{"compound": "the reaction MoO(OH)Cl2* → MoOCl2* + OH* on Mo(111)", "method": "rev-vdW-DF2", "d(Mo–O) at the transition state for the bond being cleaved [Å]": 2.61, "modulus of the imaginary harmonic frequency of the transition structure on a rigid slab [1/cm]": 311, "Bader charge on the adsorbate in the transition state (net) [e]": -1.96, "zero-point energy contribution to the forward activation barrier [eV]": -0.04}
{"compound": "HF-modified α-Al2O3(0001) (10.2 molecules/nm² adsorbed on the bare surface)", "system": "1.37 nm² cell", "method": "r2SCAN+rVV10", "remark": "a rebuilt layer, which a real surface needn't reach", "mean Bader charge before modification of surface O bonded to 1 H of the added atoms [e]": -1.71, "post-modification mean Bader charge of surface O bound to 1 added H [e]": -1.51, "pre-modification average O–Al back-bond distance (bonds that remain unbroken) at surface O sites that bind 1 added H [Å]": 1.812, "⟨d(O–Al)⟩ of the intact back bonds after modification for surface O bonded to 1 of the added H atoms [Å]": 1.924}